1. PbSi3C2Ge2 in No. 8: GFN1-xTB (tight binding) volume 18.6 A^3/atom
2. NaCl-type rubidium bromide, biaxially strained by +1.5% in the (110) plane: DFT-LDA theoretical minimum direct band gap 4.099 eV [measured: unstrained RbBr (Fm-3m): band gap = 7.7 eV (single crystal)]
3. YSc2N3 in No. 71: DFT (r2SCAN) min. optical phonon freq. at Γ (imag. as negative) 161.9 cm-1
4. rhombohedral rubidium germanium iodide, biaxially strained by +1.5% in the (10-10) plane: HSEsol theoretical minimum direct band gap 0.682 eV
5. FeCo3 in No. 123: MACE-MPA-0 (machine-learned potential) (remark: doubtful: it relaxed to a cell whose proportions differ from the given one's by over 8%) energy relative to the Cmmm phase 2.85 meV/atom
6. ZrMo3Te8 in No. 6, +2.4% uniaxial strain parallel to [001]: rVV10 a 6.616 Å, lattice constant b 3.564 Å, c-axis lattice parameter 14.07 Å, ρ 7.025 g/cm^3, average nearest-neighbor distance 2.808 Å, shortest Mo–X distance (X in the first shell) 2.742 Å
7. Si5C3 in No. 160, 2 GPa: GFN1-xTB (tight binding) (remark: doubtful: it relaxed to a cell whose proportions differ from the given one's by over 8%) volume 13.1 A^3/atom
8. VAsBr in No. 156: DFT-LDA net spin moment 0.00 Bohr magnetons per atom